| formula | symmetry | system | functional | remark | result |
|---|---|---|---|---|---|
| an adatom of In on free-standing monolayer 1T-ZrSe2 | - | - | dielectric-dependent range-separated hybrid r2SCAN | a shallow level, mostly set by the cell's size; depends on the cell's size; such values missed their lab check | transition level above valence band (+1/0) 1.28 eV; transition level below conduction band (+1/0) 0.54 eV; transition level relative to the vacuum level (+1/0) -5.22 eV |
| α-quartz SiO2 | P3221 | C on Si's site next to interstitial Na, in its lowest form at each charge | HSE06 | not checked against measurements | transition level above valence band (+1/0) 5.53 eV; pressure coefficient of the transition level's height above the valence band (+1/0) 226 meV/GPa; pressure coefficient of the transition level's depth below the conduction band (+1/0) -121 meV/GPa |
| ordered In$_{0.25}$Al$_{0.75}$P | #215 | point defect $\mathrm{Ta_{i}}$, an ordered alloy | r2SCAN with HSE06 band edges | a lower state may be missing; spin-orbit coupling matters here, and is left out; less sure for a partly filled d or f shell; a charge may not be stable; the host's gap may be too narrow | transition level above valence band (0/-1) 2.30 eV; transition level below conduction band (0/-1) 0.10 eV |
| β-Ga$_{2}$O$_{3}$ | #12 | point defect $\mathrm{P_{O}}$, on the 4i site with 3 Ga neighbours at a mean 1.87 Å | r2SCAN with HSE06 band edges | an unsure finite-size correction; the host's gap may be too narrow; the carriers probably lie mostly on the host's atoms; this method missed its lab check | transition level above valence band (+7/+5) 0.83 eV; transition level below conduction band (+7/+5) 3.37 eV |
| baddeleyite (ZrO$_{2}$) | - | point defect $\mathrm{Sr_{Zr}}$, net spin 2 μB at charge +2 and 1 μB at charge +1, in a metastable form at charge +1 | r2SCAN | the same atoms are lower as another defect; one charge would lose its carrier to a band; the host itself traps this carrier about as well; this method missed its lab check | transition level above valence band (+2/+1) -0.19 eV; transition level below conduction band (+2/+1) 4.34 eV |
| rutile SnO$_{2}$ | - | $\mathrm{Zn_{Sn}}$–$\mathrm{H_{i}}$ pair, in its lowest form at each charge | HSEsol | not checked against measurements | transition level above valence band (0/-1) 0.90 eV; pressure coefficient of the transition level's height above the valence band (0/-1) -3 meV/GPa; pressure coefficient of the transition level's depth below the conduction band (0/-1) 56 meV/GPa |
| ordered Ga$_{0.75}$Al$_{0.25}$P | #215 | point defect $\mathrm{Si_{P}}$, an ordered alloy | HSE06 | not converged with the cell's size; not checked against measurements | transition level above valence band (0/-1) 0.26 eV; transition level below conduction band (0/-1) 2.03 eV |
| Bi$_{3}$SbTe$_{6}$ | #166 | point defect $\mathrm{W_{i}}$, an ordered alloy | G₀W₀@r2SCAN + r2SCAN+rVV10 relaxation energies | a lower state may be missing; spin-orbit coupling matters here, and is left out; less sure for a partly filled d or f shell; a charge may not be stable; not converged with the cell's size; not checked against measurements | transition level above valence band (+1/0) 0.56 eV |
| zircon-type ZrSiO$_{4}$ | - | point defect $\mathrm{K_{Si}}$ | DD-RSH-CAM | a charge may not be stable | transition level above valence band (+1/0) 2.98 eV; transition level below conduction band (+1/0) 5.02 eV; transition level above valence band (0/-1) 3.18 eV; transition level below conduction band (0/-1) 4.82 eV |
| ordered Mg$_{0.25}$Zn$_{0.75}$Se | #215 | point defect $\mathrm{Fe_{Zn}}$, an ordered alloy | r2SCAN with HSE06 band edges | less sure for a partly filled d or f shell; the host's gap may be too narrow; this method missed its lab check | transition level above valence band (+1/0) 0.89 eV; transition level below conduction band (+1/0) 1.75 eV |
| ordered In$_{0.5}$Al$_{0.5}$P | #115 | point defect $\mathrm{Mo_{i}}$ | r2SCAN with HSE06 band edges | a lower state may be missing; less sure for a partly filled d or f shell; a charge may not be stable; an unsure finite-size correction | transition level above valence band (+3/+2) 0.12 eV; transition level below conduction band (+3/+2) 2.15 eV |
| CuAu-ordered Ga$_{0.5}$Al$_{0.5}$As | #115 | point defect $\mathrm{Pd_{Ga}}$, an ordered alloy | r2SCAN with HSE06 band edges | less sure for a partly filled d or f shell | transition level above valence band (+1/0) 0.36 eV; transition level below conduction band (+1/0) 1.48 eV; transition level above valence band (0/-1) 0.77 eV; transition level below conduction band (0/-1) 1.08 eV; transition level above valence band (-1/-2) 1.41 eV; transition level below conduction band (-1/-2) 0.44 eV |
| InAl3As4 | P-43m | W on Al's site, an ordered alloy | r2SCAN with HSE06 band edges | spin-orbit coupling matters here, and is left out; less sure for a partly filled d or f shell; a charge may not be stable | transition level above valence band (+2/+1) 0.12 eV; transition level below conduction band (+2/+1) 2.03 eV |
| wurtzite GaN | P63mc | Cd on Ga's site next to Cd on Ga's site, net spin 1 μB at charge -1 and 0 μB at charge -2 | DD-r2SCAN | the pair isn't bound at some charges | transition level above valence band (-1/-2) 1.59 eV; transition level below conduction band (-1/-2) 2.10 eV |
| cubic Sc2O3 | Ia-3 | vacancy of O, net spin 0 μB at charge +2 and 1 μB at charge +1 | r2SCAN | this method missed its lab check | transition level above valence band (+2/+1) 2.65 eV; transition level below conduction band (+2/+1) 1.78 eV |
| ordered Mg$_{0.5}$Zn$_{0.5}$Se | #115 | point defect $\mathrm{Ru_{Mg}}$, an ordered alloy | HSE06 | less sure for a partly filled d or f shell; the host's gap may be too narrow | transition level above valence band (+2/+1) 0.58 eV; transition level below conduction band (+2/+1) 2.36 eV; transition level above valence band (+1/0) 1.02 eV; transition level below conduction band (+1/0) 1.92 eV; transition level above valence band (0/-1) 2.27 eV; transition level below conduction band (0/-1) 0.67 eV |